First-principles data

Crystal; Symmetry; Case; Theory; Mass density [g/cm3]; Nearest-neighbor distance averaged over all atoms [angstrom]; a-axis lattice constant [angstrom]; c lattice constant [angstrom]; Average bond length from Ru to its 8 closest atoms [angstrom]; Average bond length from Rh to its 8 closest atoms [angstrom]
RuRhAl2; P4/mmm; 2 + 2 superlattice; PBEsol; 8.148; 2.558; 2.972; 11.90; 2.562; 2.589